Calculated properties

Within MACE-MPA-0 (machine-learned potential), NiRuWSi3 in R3m is found to have an elastic constant C44 of 40.26 GPa, a VRH Poisson's ratio of 0.395, a v_L (polycrystal) of 5.144 km/s, a speed of sound (shear waves, polycrystal) of 2.142 km/s and a Debye temperature (elastic) of 292.6 K.
Within PET-OMAD-S+D3(BJ) (machine-learned potential), Sn4TiSe10 in P-3m1 is found to have an elastic constant C44 of 17.52 GPa and a VRH Poisson's ratio of 0.280.
Within PBEsol, AlCuFeTi in F-43m is found to have an elastic constant C44 of 102.9 GPa, a VRH Poisson's ratio of 0.327, a v_L (polycrystal) of 6.436 km/s, a speed of sound (shear waves, polycrystal) of 3.264 km/s and a Debye temperature (elastic) of 468.7 K.
Within PET-OMat-S (machine-learned potential), Sn6CuCo in R-3 is found to have an elastic constant C44 of 20.08 GPa, a VRH Poisson's ratio of 0.390, a v_L (polycrystal) of 3.208 km/s, a speed of sound (shear waves, polycrystal) of 1.361 km/s and a Debye temperature (elastic) of 159.8 K.
Within EAM (force field), Al3Cu3Ni in R3m (remark: doubtful: it relaxed to a cell whose proportions differ from the given one's by over 8%) is found to have an elastic constant C44 of 23.18 GPa, a VRH Poisson's ratio of 0.365, a v_L (polycrystal) of 4.559 km/s, a speed of sound (shear waves, polycrystal) of 2.100 km/s and a Debye temperature (elastic) of 292.8 K.
InCu2Ba in P6_3/mmc was studied in MACE-MPA-0 (machine-learned potential), where its elastic constant C44 equals 14.59 GPa, its VRH Poisson's ratio equals 0.292, its v_L (polycrystal) equals 3.188 km/s, its speed of sound (shear waves, polycrystal) equals 1.727 km/s and its Debye temperature (elastic) equals 194.2 K.
Within PET-OMAD-S (machine-learned potential), GaInAg2Y4 in R-3m is found to have an elastic constant C44 of 23.92 GPa, a VRH Poisson's ratio of 0.317, a v_L (polycrystal) of 3.894 km/s, a speed of sound (shear waves, polycrystal) of 2.015 km/s and a Debye temperature (elastic) of 234.6 K.
Within MACE-MPA-0 (machine-learned potential), BiCu3Ba2O6 in P4/mmm is found to have an elastic constant C44 of 12.70 GPa, a VRH Poisson's ratio of 0.316, a v_L (polycrystal) of 3.970 km/s, a speed of sound (shear waves, polycrystal) of 2.061 km/s and a Debye temperature (elastic) of 272.9 K.
Within PET-OMat-S (machine-learned potential), YMnPdSi2 in I-4m2 is found to have an elastic constant C44 of 65.19 GPa, a VRH Poisson's ratio of 0.213, a v_L (polycrystal) of 5.076 km/s, a speed of sound (shear waves, polycrystal) of 3.067 km/s and a Debye temperature (elastic) of 394.5 K.
Within PET-MAD-S 1.6 (machine-learned potential), Cd3Mg2STe4 in R3m is found to have an elastic constant C44 of 10.98 GPa, a VRH Poisson's ratio of 0.351, a v_L (polycrystal) of 3.482 km/s, a speed of sound (shear waves, polycrystal) of 1.666 km/s and a Debye temperature (elastic) of 175.2 K.
Ir2Fe2O7 in Fd-3m was studied in PBEsol (remark: not the ground state), where its elastic constant C44 equals 60.26 GPa, its highest Γ-point phonon frequency of the simulation cell equals 773.2 cm-1, its maximum site-projected spin moment equals 3.662 Bohr magnetons, its VRH Poisson's ratio equals 0.318, its v_L (polycrystal) equals 5.746 km/s and its speed of sound (shear waves, polycrystal) equals 2.966 km/s.
Within PET-MAD-S 1.6 (machine-learned potential), RhHf5Sb2 in I4/mcm is found to have an elastic constant C44 of 30.46 GPa, a VRH Poisson's ratio of 0.318, a v_L (polycrystal) of 3.884 km/s, a speed of sound (shear waves, polycrystal) of 2.005 km/s and a Debye temperature (elastic) of 243.7 K.
Within PBEsol, Zn2SSe in I-42d is found to have an elastic constant C44 of 43.85 GPa, a VRH Poisson's ratio of 0.308, a v_L (polycrystal) of 4.850 km/s, a speed of sound (shear waves, polycrystal) of 2.553 km/s and a Debye temperature (elastic) of 309.2 K.
TaTi2 in P6/mmm was studied in PET-MAD-S 1.6 (machine-learned potential), where its elastic constant C44 equals 18.43 GPa, its VRH Poisson's ratio equals 0.373, its v_L (polycrystal) equals 4.362 km/s, its speed of sound (shear waves, polycrystal) equals 1.962 km/s and its Debye temperature (elastic) equals 254.5 K.
Within r2SCAN+D3(BJ), AlSeCl in P3m1 is found to have an elastic constant C44 of 5.68 GPa and a VRH Poisson's ratio of 0.256.
CuPdTiHf in P4mm was studied in PET-OMat-S (machine-learned potential), where its elastic constant C44 equals 81.24 GPa, its VRH Poisson's ratio equals 0.301, its v_L (polycrystal) equals 4.615 km/s, its speed of sound (shear waves, polycrystal) equals 2.463 km/s and its Debye temperature (elastic) equals 322.9 K.